| formula | symmetry | system | functional | conduction band minimum below the vacuum level [eV] |
|---|---|---|---|---|
| Y2ScN3(10-11) surface | P-3m1, #164 | half a layer of Sc termination above N, from the bulk band edges | r2SCAN | 2.36 |